Calculated properties

r²SCAN+rVV10 run on C4H4AgF4N2NbO (space group Cmce) finished: electron effective mass m* = 1.70 m₀